Simulation summary

| formula | symmetry | method | remark | ΔH_mix relative to Fe2GeSi (P-6m2) and Fe2SnSi (P-6m2) [meV per atom] |
|---|---|---|---|---|
| Fe6 Ge1 Si3 Sn2 | P-6m2, hexagonal | PET-OMat-S (machine-learned potential) | doubtful: the cell and its end members may not have kept one structure | -4.444 |